Simulation summary

According to MS-PBEl, PbCdTe2 (lead cadmium telluride) in Amm2, no. 38 (remark: doubtful) has an avg. Fermi velocity vF of 3.805 10⁵ m/s. At the DFT (PBEsol) level, CuAg3 intermetallic in Pm-3m, no. 221 shows an avg. Fermi velocity vF of 9.632 10⁵ m/s. According to HSE06+D3(BJ), IrS2 (iridium disulfide) in R-3m, no. 166 has an avg. Fermi velocity vF of 3.507 10⁵ m/s. According to DFT (PBEsol), RuPtCuAl intermetallic in F-43m, no. 216 has an avg. Fermi velocity vF of 2.429 10⁵ m/s. According to DFT (LDA), MgAg2Zn intermetallic in P4/mmm, no. 123 (on the lattice of MgAg2Sn) (remark: doubtful) has an avg. Fermi velocity vF of 11.63 10⁵ m/s. According to hybrid DFT (HSE06), Ag2NiAu in P4/mmm has an avg. Fermi velocity vF of 7.114 10⁵ m/s. According to DFT (r2SCAN), PdTe in F-43m (remark: doubtful) has an avg. Fermi velocity vF of 7.569 10⁵ m/s. At the DFT (LDA) level, hcp titanium (+6.75% shear strain between [0001] and [11-20]) shows an avg. Fermi velocity vF of 2.505 10⁵ m/s. According to revTPSS, NiFe intermetallic in Pm-3m, no. 221 (remark: doubtful) has an avg. Fermi velocity vF of 2.738 10⁵ m/s. According to DFT (LDA), SiGa in I-4m2, no. 119 (remark: doubtful) has an avg. Fermi velocity vF of 12.03 10⁵ m/s. According to WC, IrPd3 intermetallic in Pm-3m, no. 221 (remark: doubtful) has an avg. Fermi velocity vF of 3.181 10⁵ m/s. At the DFT (PBEsol) level, Bi2PS in R-3m, no. 166 shows an avg. Fermi velocity vF of 8.919 10⁵ m/s. At the optB88-vdW level, L12 Ni3Sn (+1% biaxial strain in the (001) plane, other dimensions held) shows an avg. Fermi velocity vF of 1.365 10⁵ m/s. At the AM05 level, V2C (divanadium carbide) in P-3m1, no. 164 (remark: doubtful) shows an avg. Fermi velocity vF of 2.037 10⁵ m/s. According to optPBE-vdW, EuPd in Cmcm has an avg. Fermi velocity vF of 0.361 10⁵ m/s, a spin polarisation near the Fermi level of 96.01 % and a largest atomic spin magnetic moment of 6.530 Bohr magnetons. According to MS1, Hf2InN (hafnium indium nitride) in R-3m, no. 166 (+1% uniaxial strain along [11-20]) (remark: doubtful) has an avg. Fermi velocity vF of 4.629 10⁵ m/s. At the DFT (PBEsol) level, SiPd2 in I4/mmm, no. 139 (+3.38% shear strain between [100] and [001]) (remark: doubtful) shows an avg. Fermi velocity vF of 7.884 10⁵ m/s. At the AM05 level, Au2CuP (gold copper phosphide) in P4/mmm, no. 123 (remark: doubtful) shows an avg. Fermi velocity vF of 6.927 10⁵ m/s. At the DFT (r2SCAN) level, PbSiC2 in Pmm2, no. 25 (at 2 GPa) (remark: doubtful) shows an avg. Fermi velocity vF of 7.432 10⁵ m/s. According to HISS+SOC, HfPo in F-43m, no. 216 (remark: doubtful) has an avg. Fermi velocity vF of 3.025 10⁵ m/s. At the AM05 level, Sn3Ga in Pm-3m (on the lattice of Cu3Ga) (remark: doubtful) shows an avg. Fermi velocity vF of 14.20 10⁵ m/s. According to AM05, CaIn2Sb (calcium indium antimonide) in P4/mmm, no. 123 (at 3 GPa) (remark: doubtful) has an avg. Fermi velocity vF of 7.715 10⁵ m/s. According to rSCAN, α-nickel(II) sulfide (remark: doubtful) has an avg. Fermi velocity vF of 3.642 10⁵ m/s. According to DFT (r2SCAN), Zn2AuAl in P4/mmm (on the lattice of Ag2AuAl) (remark: doubtful) has an avg. Fermi velocity vF of 11.49 10⁵ m/s.